First-principles data

When the perovskite compound RbNbO₃ (stress-free, space group Amm2, pseudocubic axes a ≤ b ≤ c, single domain at 0 K and fixed strain) is calculated with DFT (PBEsol) (remark: the same calculation in r2SCAN+rVV10 missed its lab check; the perovskite cell is probably only metastable; the soft mode is very sensitive to the pseudopotentials; the cell is polar, so this may be a frozen ferroelectric's response; one mode may be slightly unstable), the permittivity between fields of ±1 MV/cm (along a) is 174, the polarization induced by 1 MV/cm (along a) is 15.33 μC/cm² and the energy density stored at 1 MV/cm (along a) is 4.46 J/cm³.
We ran DFT (r2SCAN) on the point defect Cr(Ga) in zincblende GaAs (F4̄3m) (neutral, 3 unpaired electrons) (remark: rough, as its electronic state depends on the k-points) and found that its displacement of Cr from the lattice site is 0.07 Å.
When the dissociation of adsorbed H₂ into 2 H adatoms on Mo(321) with (CH₃)₃CN preadsorbed at 3.0 nm⁻² (1.67 nm² cell) is calculated with optB88-vdW//rev-vdW-DF2 (remark: the same calculation in rev-vdW-DF2 missed its lab check on clean surfaces' barriers; the layer rearranges into a higher form than its reference, and a lower one may exist; an adsorbed state may be short-lived; it may split as it lands; the layer has a lower arrangement that the search missed; the search may have missed a lower arrangement of the layer), the activation barrier from the adsorbed reactant is 0.03 eV.
When free-standing 2H-MoSe₂ ML with Hf at one Mo site and an H atom adsorbed beside it is calculated with r²SCAN+rVV10 with spin–orbit coupling (remark: the same atoms are lower as another defect; such values missed their lab check), the transition level above valence band (0/-1) is 0.49 eV, the transition level below conduction band (0/-1) is 0.97 eV and the transition level relative to the vacuum level (0/-1) is -4.99 eV.
We ran DD-PBE0 on HSE06 geometries on Hf(In)–V(In) in InGaZnO₄ (P2/m) (Ga and Zn ordered in rows, charge -1, spin 1/2, on the In site with 6 O at a mean 2.19 Å and the In site with 6 O at a mean 2.19 Å, about C1 symmetry, nucleus: In with 6 O at 2.11 to 2.26 Å, 3.99 Å from the atom with the most spin) (remark: the isotropic part lacks core polarization) and found that its isotropic ¹¹⁵In hyperfine coupling a is -3.11 MHz and its axial ¹¹⁵In hyperfine coupling b (A∥ = a + 2b) is 0.24 MHz.
We ran transition-state theory with Eckart tunneling on ωB97M-V//ωB97X-D3(BJ) on the protolytic elimination of C₂H₆ from Ga(C₂H₅)F₂ + HF to form GaF₃ in the gas phase (remark: this method missed its lab check on rates) and found that its log10 of the rate constant in cm³ molecule⁻¹ s⁻¹ (100 °C, high-pressure limit) is -20.0, its log10 of the rate constant in cm³ molecule⁻¹ s⁻¹ (200 °C, high-pressure limit) is -18.6, its log10 of the rate constant in cm³ molecule⁻¹ s⁻¹ (300 °C, high-pressure limit) is -17.6 and its log10 of the rate constant in cm³ molecule⁻¹ s⁻¹ (400 °C, high-pressure limit) is -16.9.
We ran optB86b-vdW on a stack of two identically oriented MoSi₂N₄ monolayers in the AbBcBbA BcCaCcB arrangement (at +4% biaxial strain, sites lettered from the bottom, anions in capitals) (remark: not checked against measurements) and found that its valence band maximum relative to the vacuum above is -5.061 eV and its conduction band minimum relative to the vacuum above is -4.300 eV.
We ran RPBE//r²SCAN+rVV10 on the etch step (*Ge)2(*GeH)Ge(OH) + HCl(g) → (*Ge)(*GeH)GeCl(OH) + *GeH (HCl breaking the Ge-Ge back bond) on (100) face of germanium in the 2×1 reconstruction, with each dimer passivated by one OH and one H and OH confined to one side of the row (at the Ge that starts bonded to O at 1.80, Ge at 2.44, Ge at 2.45 and Ge at 2.52 Å, whose 2.45 Å bond breaks, 1.28 nm² cell) (remark: r2SCAN+rVV10 missed its lab check on barriers; a higher saddle may lie on the way; a lower path may exist; the saddle covers only a later part of the step) and found that its transition-state energy (relative to the separated reactants) is 2.00 eV.
When gaseous Co(CF3)(CO)3 (name: tricarbonyl(trifluoromethyl)cobalt) is calculated with r²SCAN-D4//ωB97X-D3(BJ) (remark: a ground state's spin is unsure), the electronic energy of the triplet relative to the singlet is 0.40 eV.
When Al on Si's site next to Si on C's site in 4H-SiC (P63mc) (on the quasi-cubic site of C and the quasi-cubic site of Si, net spin 0 μB at charge +1 and 1 μB at charge 0) is calculated with DFT (r2SCAN) (remark: such energies were too low in their lab check), the vertical emission energy if radiative (electron capture at charge +1) is 1.79 eV, the vertical photoionization energy (electron release from charge 0) is 2.59 eV and the vertical photoionization energy (hole release from charge +1) is 0.81 eV.
When Ta at the Σ3 (112)[11̄0] symmetric tilt grain boundary (coherent twin) in bcc W (substituting for W, 8.13 solute atoms per nm²) is calculated with PBEsol with spin–orbit coupling + Landauer transport (remark: the same calculation in r2SCAN missed its lab check on pure metals' clean boundaries; the solute hardly binds there; the solute's site lies off the boundary plane; may not be converged), the specific resistance added to the clean boundary's is 0.3 fΩ m², the specific resistance is 1.49 fΩ m², the mean electron reflection probability is 53.8 % and the Landauer conductance per area is 0.3611 ×10¹⁵ S/m².
We ran DFT (r2SCAN) on wurtzite GaN with 16.7% Cr on the cation sublattice (stress-free, one quasi-random Ga40Cr8N48 cell) (remark: not checked against measurements) and found that its lattice constant a is 3.201 Å and its lattice constant c is 5.157 Å.
When manganese on the silicon site at the undissociated 60° dislocation in Si (Fd3̄m) (Burgers vector 1/2⟨110⟩, line along ⟨110⟩, glide plane (111), core structure: glide set, with a 5/7 ring and its core atoms paired along the line, one defect per 15.4 Å of line) is calculated with HSE06 on r²SCAN geometries (remark: not checked against measurements), the most stable charge state (at the core, Fermi level at mid-gap) is 0.00 e, the most stable charge state (in the bulk, Fermi level at mid-gap) is 0.00 e, the transition level above the bulk valence band (+1/0, at the core) is 0.40 eV, the transition level above the bulk valence band (0/-1, at the core) is 0.68 eV, the transition level above the bulk valence band (+1/0, in the bulk) is 0.26 eV and the transition level above the bulk valence band (0/-1, in the bulk) is 0.61 eV.
When an In atom (bonded to 6 O; 3.54 Å from the defect) at an O vacancy holding one H (charge +1; as H on metal; the missing O was bonded to 3 In and 1 Ga; nearest metals Ga at 2.0 Å, In at 2.1 Å, In at 2.2 Å, In at 2.4 Å and In at 3.6 Å) in a-InGaO (In:Ga = 3:1) is calculated with DFT (r2SCAN) (remark: not checked against measurements; a learned potential made the glass; without the cell's charged background, about 0.2 eV higher per unit of positive charge; with the core hole its sign may differ), the initial-state In 1s binding-energy shift (relative to its element's mean in the defect-free film) is 0.08 eV and the initial-state In 1s binding-energy shift (relative to the same atom without the defect) is 0.15 eV.
We ran HSE06 ΔSCF on an Al atom (bonded to 4 O at 1.68 to 1.77 Å; 3.4 Å from the defect's centre; 1.5 Å into the amorphous Al2O3 from the interface) at In on Al's site (charge 0; 0.9 Å into the amorphous Al2O3 from the interface) in a stack of amorphous InGaZn₄O₇ with an amorphous Al₂O₃ overlayer (remark: atoms' shifts narrowly missed their lab check; one small model of the interface; the frozen core made Al's shifts 12% off in test molecules) and found that its core-level Al 2p binding-energy shift (relative to the mean line inside the amorphous Al2O3 without the defect) is -1.32 eV.
We ran harmonic transition-state theory on RPBE//rev-vdW-DF2 on the reaction Ir(C2H4)2(acac)* + H* → Ir(C2H4)2* + Hacac* on Ir(211) precovered with 5.5 H per nm² (1.82 nm² cell, Hacac: acetylacetone (enol), acac: acetylacetonate) (remark: the barrier may be too low, as DFT didn't follow the whole path; DFT didn't follow the whole path; may be too fast, as any rise to the separated fragments isn't counted) and found that its log10 of the forward rate constant in s⁻¹ (200 °C, per site at unit coverages) is 5.0, its log10 of the forward rate constant in s⁻¹ (300 °C, per site at unit coverages) is 6.5 and its log10 of the forward rate constant in s⁻¹ (400 °C, per site at unit coverages) is 7.6.